First-principles data

r²SCAN run on an extra Li atom in amorphous Ti35Al15N50, relaxed from the largest voids, mean over sites (remark: a learned potential made the glass) finished: Li Bader charge at the local minimum = 0.87 e, Bader atomic volume of Li in the relaxed resting position = 3.1 Å^3, Li magmom, relaxed site = 0 μB, nearest-neighbour distance from Li at its equilibrium position = 2.01 Å
r²SCAN run on NbC (Fm-3m, cubic), diffusion of interstitial lithium finished: Q_Bader(Li), lowest-energy state = 0.76 e, magnetic moment of the lithium atom in the minimum-energy configuration = 0 μB, ΔV_rel (ground state) = 8.2 Å^3, d_min(Li-C) in the lowest-energy configuration = 1.92 Å, d_min(Li-Nb) in the lowest-energy configuration = 2.19 Å
r²SCAN run on AlN, lithium–titanium complex (Li_Al–Ti_Al), charge -1, atom: Li with 4 N at 1.99 to 2.12 Å, part of the defect finished: ground-state Bader charge of Li = 0.83 e
r²SCAN run on Ta-site Li in amorphous Ta4N, averaged over sites (remark: a learned potential made the glass) finished: q_Bader(Li) = 0.83 e, Li Bader volume = 3.0 Å^3, magnetic moment of Li = 0 μB, NN distance around Li = 2.04 Å
r²SCAN run on Ta (Im-3m, cubic), lithium interstitial finished: Li Bader charge = 0.75 e, local magnetic moment on Li = 0 μB, trace of the relaxation volume tensor = 13.6 Å^3, minimum Li-Ta distance = 2.12 Å